Li₂NbBiO₆ in R3 by SevenNet-0 (machine-learned potential) => enthalpy of formation -1.83 eV atom⁻¹